At the optB88-vdW//rev-vdW-DF2 level, HCHO* → CH₂* + O* on Mo(110) precovered with 3.6 PF₃/nm² (simulation cell of 1.12 nm² in the surface plane) (remark: not checked against measurements) shows a reaction energy for separately adsorbed reactants and products of -1.56 eV. At the rev-vdW-DF2//r²SCAN+rVV10 level, the reaction H2S(g) → SH* + H* (dissociative adsorption) at neighbouring atoms of two dimers in one row (bare Ge and bare Ge) on 2×1-reconstructed clean Ge(001) (2.56 nm² slab cell) (remark: r2SCAN+rVV10 missed its lab check on barriers) shows a barrier height referenced to the adsorbed state of 0.26 eV, a saddle-point energy relative to the separated reactants of -0.41 eV and an activation energy of the reverse reaction of 0.78 eV. According to RPBE on rescaled rev-vdW-DF2 geometries, P_Ru in Ru(101̄1) (site depth 0.3 Å) (remark: the same calculation in rev-vdW-DF2 missed its lab check on pure metals) has an energy change on replacing one ruthenium atom with phosphorus drawn from gaseous PH₃ less 3/2 H₂, the removed atom going to solid ruthenium of -1.17 eV and an impurity segregation energy, E(this site) − E(same site type 4.4 Å deep) of -1.82 eV. At the transition-state theory on r²SCAN+rVV10 with RPBE's prefactor level, an individual titanium atom adsorbed on the (0001) surface of cobalt under an equibiaxial compressive strain of 1.5% (remark: not checked against measurements; only a scale, as the barrier is under 3 kT) shows a rate constant k_hop(250 °C) per path, easiest direction of 3.1e+11 s⁻¹ and a rate constant k_hop(400 °C) per path, easiest direction of 5e+11 s⁻¹. According to r²SCAN+rVV10, the etch step (*Si)2(*SiCl)SiCl + Cl(g) → (*Si)2SiCl2 + *SiCl• (Cl• breaking the Si-Si dimer bond; biaxially strained by -2%) on Si(100)-(2×1) passivated with one Cl per dimer atom (two per dimer) (lateral cell area of 1.14 nm²) has a length of the Si–Cl bond formed in the reaction, in the product geometry of 2.07 Å. According to HISS, a Si vacancy near the interface of HfO2/SiO2 on Si0.75Ge0.25(001) strained to Si (3.1 Å into the Si0.75Ge0.25 from interface 1, the upper (001) face of Si0.75Ge0.25 against SiO2) (remark: one site in one model; the defect moves or rebonds away from this site; the same calculation in HSE06 missed its lab check) has a thermodynamic charge-state transition energy (0/-2) from the valence band top of Si₀.₇₅Ge₀.₂₅ of 0.62 eV. At the r²SCAN+rVV10 level, the reaction Si-O + NH3 → Si-NH2 + H-O of one molecule with one Si-O bond in ZrSiO₄ with an amorphous structure (for cleavage of one typical Si–O bond of length 1.68 Å, Si center bound to 4 O, departing O bound to 2 Si and 1 Zr, angles at O of 87° and 123° to the bond) (remark: this method missed its lab check on reaction energies; a learned potential made the glass; other bonds change too; the search is unsure in glasses with a metal) shows a ΔG_r (T = 25 °C, p_i = 1 bar for every gas) of 1.49 eV, a ΔG_r (T = 400 °C, p_i = 1 bar for every gas) of 2.15 eV and a ΔG_r (T = 900 °C, p_i = 1 bar for every gas) of 3.00 eV. At the r²SCAN+rVV10 level, the reaction Nb-O + HF → Nb-F + H-O of one molecule with one Nb-O bond in Nb₂O₅ with an amorphous structure (for one representative 2 Å Nb–O bond, attacked Nb coordinated by 6 O, leaving O by 2 Nb, Nb–O–Nb angle 163°) (remark: this method missed its lab check on reaction energies; a learned potential made the glass; other bonds change too; the search is unsure in glasses with a metal; the attacked bond doesn't fully break) shows a ΔG_r (T = 25 °C, p_i = 1 bar for every gas) of -0.36 eV, a ΔG_r (T = 400 °C, p_i = 1 bar for every gas) of 0.20 eV and a ΔG_r (T = 900 °C, p_i = 1 bar for every gas) of 0.91 eV. According to LAK on r²SCAN geometries, an O atom (neighbours Zn at 1.88 Å (which has 3 O), Zn at 1.95 Å (4 O), In at 2.10 Å (3 O); 4.09 Å from the defect) at an O vacancy holding one H (charge 0; as H on metal; the missing O was bonded to 2 In and 1 Zn; nearest metals In at 2.1 Å, Zn at 2.2 Å, In at 2.4 Å, Ga at 3.1 Å and Ga at 3.8 Å) in low-density amorphous InGaZnO₄ (4.75 g/cm³) (remark: a learned potential made the glass; it may ionize in a larger cell; this form is never the stable one in HSE06) has a N_s↑ − N_s↓ in the atom's PAW sphere of 0.011 electrons and a p-projected spin density integrated over the atomic PAW sphere of 0.077 electrons. At the DD-r²SCAN level, the Va_O defect in θ-aluminum oxide (O site in a shell of 3 Al, mean radius 1.83 Å, charge states +1 and 0 with net moments of 1 μB and 0 μB respectively, the 0 state being metastable) (remark: one charge is never the lowest (negative U); such values missed their lab check) shows a structural relaxation energy of the q = +1 state from the atomic positions of the q = 0 state of 1.70 eV, a HR factor, q = +1, starting at the q = 0 geometry of 31, an effective mode energy in charge state +1, one-dimensional +1/0 configuration coordinate of 48 meV, a structural relaxation energy of the q = 0 state from the atomic positions of the q = +1 state of 1.61 eV, a HR factor, q = 0, starting at the q = +1 geometry of 29 and an effective mode energy in charge state 0, one-dimensional +1/0 configuration coordinate of 49 meV. At the HSE06 level, the B_N defect in h-boron nitride (at the measured lattice, charge -1, spin 1/2, about C3v symmetry, nucleus: N with 3 B at 1.44 to 1.45 Å, 3.27 Å from the atom with the most spin, mean of 3 alike) shows an isotropic ¹⁴N hfcc of 3.96 MHz, a ¹⁴N anisotropic hyperfine constant b (A∥ = a + 2b) of 0.90 MHz, a C_Q(¹⁴N) of -0.17 MHz, an asymmetry parameter of the electric-field-gradient (EFG) tensor of 0.01, a ∫(ρ↑ − ρ↓) dV over the atom's Voronoi cell of 0.019 electrons and a N_s↑ − N_s↓ in the atom's PAW sphere of 0.001 electrons. According to rev-vdW-DF2, TaBr₅ on Si-terminated TaSi₂(101̄2) with 13.8 H atoms per nm² preadsorbed (simulation cell of 1.53 nm² in the surface plane) (remark: it may split as it lands) has a net Bader charge of the adsorbate of -0.13 e, a ΔΦ (after minus before adsorption) of 0.40 eV and a highest harmonic vibrational frequency of the adsorbate of 258 cm⁻¹. According to HSE06, the B_Si–Hf_Si complex in α-quartz silicon dioxide [P3₂21] (charge 0, spin 1/2, about C1 symmetry, nucleus: O with 1 B at 1.49 Å and 1 Si at 1.65 Å, 2.09 Å from the atom with the most spin) has a ¹⁷O hyperfine coupling (A_xx + A_yy + A_zz)/3 of -36.7 MHz, a ¹⁷O dipolar hyperfine coupling T (A∥ = a_iso + 2T) of -68.9 MHz, an eQV_zz/h at the ¹⁷O nucleus of 8.13 MHz, an asymmetry parameter of the electric-field-gradient (EFG) tensor of 0.45, a ∫(ρ↑ − ρ↓) dV over the atom's Voronoi cell of 0.409 electrons and a N_s↑ − N_s↓ in the atom's PAW sphere of 0.008 electrons. At the DD-RSH-CAM level, P on S's site in zinc-blende ZnS [F-43m] (remark: not converged with the cell's size; this method missed its lab check) shows a (+1/0) CTL above the VBM of 0.95 eV and a donor ionization energy (+1/0) of 3.15 eV. According to r²SCAN, the rearranged defect that replaces one Pd with C in palladium monosilicide (PdSi) [Pnma] (remark: not checked against measurements; a lower pair with a displaced host atom isn't counted) has an E_f − E_f,min for C sites, Pd-rich limit bounded by zero native defect formation energy of 0.00 eV, an E_f − E_f,min for C sites, Si-rich limit bounded by zero native defect formation energy of 0.00 eV and a formation energy relative to the most stable C site, at the midpoint of the chemical potential range of 0.00 eV. At the r²SCAN level, a Zn atom (bonded to 5 O; 3.14 Å from the defect) at interstitial H (charge +1; as a hydroxyl; nearest metals Ga at 2.3 Å, Zn at 2.4 Å, Zn at 2.5 Å, Ga at 2.7 Å and Ga at 2.8 Å) in a-GaZnO (Ga:Zn = 1:1) (remark: such values missed their lab check; a learned potential made the glass) shows a zinc-67 quadrupolar coupling C_Q of 18.9 MHz and an EFG tensor asymmetry of 0.89. At the LAK on r²SCAN geometries level, an O atom (bonded to 2 Ga and 1 Zn at 1.85 to 2.19 Å) in amorphous In-Ga-Zn-O (In:Ga:Zn = 1:3:2) (quenched structure 8, no defects) (remark: such values missed their lab check; a learned potential made the glass) shows an oxygen-17 quadrupolar coupling C_Q of -3.13 MHz. At the transition-state theory on RPBE with r²SCAN+rVV10's prefactor level, a single Zr adatom at an A step (with a square microfacet) of Cu(111) (remark: the same calculation in r2SCAN+rVV10 missed its lab check on barriers; the adatom is metastable, as it's lower once it enters or rearranges the surface) shows a jump rate per path parallel to the step at its foot, 25 °C of 7.1e+08 s⁻¹, a jump rate per path parallel to the step at its foot, 100 °C of 3.6e+09 s⁻¹, a jump rate per path parallel to the step at its foot, 250 °C of 2.3e+10 s⁻¹ and a jump rate per path parallel to the step at its foot, 400 °C of 6.4e+10 s⁻¹. At the HSE06 on r²SCAN+rVV10 geometries level, HfO₂ (polar orthorhombic Pca2₁) doped with Sc on 12.5% of the cation sublattice and charge-balanced by vacancies on 3.12% of O sites (uniform switching with polar-spacer interchange, (001) film, ε_biax = -2%, one quasirandom Hf₂₈Sc₄O₆₂ cell) (remark: not checked against measurements) shows a polarization switching barrier of 63.3 meV per formula unit. According to r²SCAN, substitutional potassium on an palladium site in a-Pd₈₀Si₂₀ (average over sites) (remark: not checked against measurements; a learned potential made the glass) has an energy of substitution with K and Pd chemical potentials taken from the bulk elements of 2.09 eV. According to r²SCAN+rVV10, polar orthorhombic (Pca21) HfO2 with Mg on 3.12% of the cation sites and W on 3.12% of the cation sites (stress-free, one quasi-random Hf30MgWO64 cell, uniform polarization reversal through the tetragonal structure) (remark: this method missed its lab check; the tetragonal structure is no minimum here, so the path may pass by others; real films switch at far lower fields) has an intrinsic switching field from the maximum slope of the energy path, forward of 16.0 MV/cm and an intrinsic E_c from the steepest slope of the path (backward) of 16.5 MV/cm. At the HSE06 level, Os on Al's site in wurtzite AlN [P63mc] (charge -1, spin 1, about C3v symmetry, nucleus: Al with 4 N at 1.82 to 1.90 Å, 3.14 Å from the atom with the most spin, mean of 6 alike) shows a ²⁷Al quadrupolar coupling constant of -5.47 MHz, an asymmetry parameter of the electric-field-gradient (EFG) tensor of 0.05, a ∫(ρ↑ − ρ↓) dV over the atom's Voronoi cell of 0.028 electrons, a N_s↑ − N_s↓ in the atom's PAW sphere of 0.002 electrons, a p-projected spin magnetization within the atom's PAW sphere of 0.004 electrons and a N_d↑ − N_d↓ in the atom's PAW sphere of 0.006 electrons. According to r²SCAN, an O atom (bonded to 2 In and 1 Ga; 2.84 Å from the defect) at an O vacancy with one H 2.7 Å away (charge -1; as H on metal; the missing O was bonded to 2 In and 1 Ga; the metals nearest to the vacant site are In at 1.5 Å, Ga at 1.7 Å, In at 2.9 Å, Zn at 3.2 Å and In at 3.3 Å) in amorphous In-Ga-Zn-O (In:Ga:Zn = 3:1:1) (remark: such values missed their lab check; a learned potential made the glass; metals trap two of the electrons, and in HSE06 such forms are almost never as stable as charge +1; includes a lasting rearrangement of the glass) has an oxygen-17 quadrupolar coupling C_Q of 5.95 MHz and an EFG tensor asymmetry of 0.28. According to r²SCAN, an O atom (bonded to 1 In and 3 Zn; 3.03 Å from the defect) at an O vacancy with one H 3.6 Å away (charge -1; as H on metal; the missing O was bonded to 2 In and 2 Zn; the metals nearest to the vacant site are In at 1.8 Å, In at 2.1 Å, Zn at 2.3 Å, Zn at 2.4 Å and In at 3.5 Å) in amorphous In-Ga-Zn oxide (In:Ga:Zn = 1:1:4) (remark: such values missed their lab check; a learned potential made the glass; it may ionize in a larger cell; metals trap two of the electrons, and in HSE06 such forms are almost never as stable as charge +1; the sign means little, as η is near 1) has an oxygen-17 quadrupolar coupling C_Q of -1.93 MHz and an EFG tensor asymmetry of 0.90. At the binary-encounter-Bethe (BEB) theory on G0W0 levels//ωB97X-D3(BJ) level, gaseous Hf(NCO)2 (name: bis(isocyanato)hafnium) (remark: not checked against measurements) shows a total electron ionization cross section at 50 eV of 13.3 Å², a total electron ionization cross section at 70 eV of 14.2 Å², a total electron ionization cross section at 100 eV of 14.1 Å², a total electron ionization cross section at 200 eV of 11.5 Å², a total electron ionization cross section at 500 eV of 7.00 Å² and a total electron ionization cross section at 1000 eV of 4.30 Å². At the r²SCAN level, an O atom (neighbours In at 2.06 Å (which has 4 O), In at 2.10 Å (5 O), In at 2.21 Å (6 O); 2.65 Å from the defect) at an O vacancy (charge +2; the missing O was bonded to 3 In; nearest metals In at 2.1 Å, In at 2.2 Å, In at 2.5 Å, In at 3.4 Å and In at 3.8 Å) in glassy In₂O₃ (remark: not checked against measurements; a learned potential made the glass; without the cell's charged background, about 0.2 eV higher per unit of positive charge; with the core hole its sign may differ) shows an initial-state O 1s core-level binding energy shift relative to the O average in the defect-free film of 0.39 eV and an initial-state O 1s core-level binding energy shift relative to the same atom in the defect-free structure of 0.90 eV. At the PBEsol on HSE06 geometries level, Tc on Si's site in beta-Si3N4 [P63/m] (charge +1, spin 1, about Cs symmetry, nucleus: Si with 4 N at 1.72 to 1.73 Å, 3.0 Å from the atom with the most spin, mean of 2 alike) shows a ∫(ρ↑ − ρ↓) dV over the atom's Voronoi cell of 0.015 electrons. According to HSE06, V_O near the orthorhombic HfO₂(100)/amorphous SiO₂ interface (site 0.3 Å inside orthorhombic HfO₂, counted from interface 1, coordinated to 2 Hf and 1 Si) (remark: one site in one model; this method missed its lab check; includes rebonding) has a Franck–Condon level for the 0 → -1 charge change, measured up from the VBM of orthorhombic HfO₂ of 6.11 eV, a reorganization energy in the final charge state, q = 0 → -1 of 1.07 eV, a Franck–Condon level for the -1 → 0 charge change, measured up from the VBM of orthorhombic HfO₂ of 3.14 eV, a reorganization energy in the final charge state, q = -1 → 0 of 1.90 eV and an offset ΔQ of the potential energy minima in the configuration coordinate diagram, 0/-1 of 6.4 amu^½ Å. At the HSE06 level, the F_C–Mg_Si complex in 4H-silicon carbide [P6₃mc] (4H polytype, charge 0, spin 1/2, on the hexagonal site of C and the quasi-cubic site of Si, about C1 symmetry, nucleus: Si with 4 C at 1.87 to 1.89 Å, 2.92 Å from the atom with the most spin) (remark: this charge is never the stable one; the isotropic part lacks core polarization) shows a ²⁹Si HFC A_xx (principal value of smallest magnitude) of -26.2 MHz, an intermediate-magnitude principal value of the ²⁹Si hyperfine tensor of -27.3 MHz and a ²⁹Si HF tensor principal value A_ii (largest in magnitude) of -34.3 MHz. According to RPBE on r²SCAN geometries, the recoil ejection of ZnF from the surface of rearranged form of fluorinated wurtzite ZnO(10-10), with F (kick along the outward normal to the group ZnF as a whole with ligands that it shared with its neighbours, which has 3 Zn-F, 1 Zn-O and 1 F-Zn bonds to the surface and whose Zn lies 1.34 Å below the highest atom, 1.34 nm² cell at 0 K) (remark: not checked against measurements) has an unrelaxed removal energy of neutral ZnF (all atoms fixed) of 5.94 eV. At the TASK on r²SCAN geometries level, InAs (F-43m) with Cl on 3.12% of the As sites (5.6×10²⁰ cm⁻³) (periodic array of neutral dopants, at the undoped r2SCAN+rVV10 lattice, site symmetry mm2, no spin-orbit coupling) (remark: not checked against measurements; the host is distorted throughout the cell) shows a conduction band velocity renormalization v/v_undoped at the nominal Fermi level for one electron per dopant (corrected for Brillouin-zone folding) of 0.79, an unfolded conduction-band spectral weight at the Fermi level expected for one electron per dopant of 70 %, a site-projected CB weight on Cl (at the filling level for 1 electron/dopant) of 0.4 % and a site-projected conduction-band weight (replaced atom, before doping, at the level reached with one electron per dopant) of 1.2 %. According to transition-state theory on RPBE//r²SCAN+rVV10, the ligand transfer F* + B(CH3)3 → CH3* + BF(CH3)2, which hands CH3 to a top La atom (originally bonded to 9 F) on (0001) surface of LaF₃ (lateral cell area of 1.33 nm²) (remark: r2SCAN+rVV10 missed its lab check on barriers; a higher saddle may lie on the way; a lower path may exist; the barrier may be largely the molecule's release from another site; the saddle covers only a later part of the step) has a log10 of the rate of passing over the activation barrier in s⁻¹ per available site, gas reactant at 1 Torr, 150 °C of -26.9, a log10 of the rate of passing over the activation barrier in s⁻¹ per available site, gas reactant at 1 Torr, 250 °C of -21.6 and a log10 of the rate of passing over the activation barrier in s⁻¹ per available site, gas reactant at 1 Torr, 350 °C of -18.1.